Computed values

Q: What does r2SCAN give for type-d potassium copper trifluoride?
A: The formation energy is -2.39 eV per atom.

Task: estimate the r²SCAN+rVV10 result for Ca1 I1 S2 Sb1 [C2/m, No. 12].
Answer: formation energy -1.20 eV per atom

Q: What does r2SCAN give for cubic strontium difluoride [Fm3̄m, No. 225]?
A: The formation energy is -4.24 eV per atom.
In experiments on SrF2 (Fm-3m), the formation enthalpy is -1216.3 kJ/mol, or -4.202 eV/atom (298 K).

Task: estimate the r2SCAN result for Hf2Cd [I4/mmm].
Answer: formation energy -0.09 eV per atom

Q: What does r²SCAN+rVV10 give for BiSe [I4/mmm]?
A: The formation energy is -0.25 eV per atom.
Experimentally, BiSe (P-3m1) has a formation enthalpy of -48.1 kJ/mol, or -0.249 eV/atom (298.15 K, direct synthesis calorimetry).

Q: What does PBEsol give for BaPd2Bi2 [P4/nmm]?
A: The formation energy is -0.66 eV per atom.

Q: What does r²SCAN+rVV10 give for B1 Be1 Hf1 [P6̄m2, No. 187]?
A: The formation energy is -0.67 eV per atom.

Task: estimate the r²SCAN+rVV10 result for Bi4 O7 [Pna2₁, No. 33].
Answer: formation energy -1.25 eV per atom

Q: What does PBEsol give for LiNbO3-type lithium osmate [R3c, No. 161]?
A: The formation energy is -1.42 eV per atom.

Q: What does HSE06 give for O4 Sb1 Sc1 [Cmmm, No. 65]?
A: The formation energy is -2.41 eV per atom.

Task: estimate the rev-vdW-DF2 result for aluminium thiophosphate (AlPS₄) [I222, No. 23].
Answer: formation energy -0.60 eV per atom

Task: estimate the r2SCAN result for Li2 Pd3 [R3̄m, No. 166].
Answer: formation energy -0.33 eV per atom

Task: estimate the r²SCAN+rVV10 result for NbTeI [R3m].
Answer: formation energy -0.61 eV per atom

Task: estimate the r²SCAN+rVV10 result for K2 S4 Te1 Zn2 [C2/m, No. 12].
Answer: formation energy -0.88 eV per atom

Task: estimate the r²SCAN+rVV10 result for BiOI [I4/mmm].
Answer: formation energy -1.07 eV per atom

Q: What does PBEsol give for Au1 C58 Cs7 [P2/m, No. 10]?
A: The formation energy is -0.05 eV per atom.